Simulation summary

## single Mg atom on freestanding 1H-phase MoSe₂ monolayer with two Se vacancies on opposite faces at nearest sites
HSE06+rVV10 on r2SCAN+rVV10 geometries results
remark: not checked against measurements
barrier to pass through the sheet from where it lands: 1.78 eV

## one Pb atom on free-standing pristine graphene
rev-vdW-DF2 on r2SCAN+rVV10 geometries results
remark: not checked against measurements
barrier to pass through the sheet from where it lands: 12.59 eV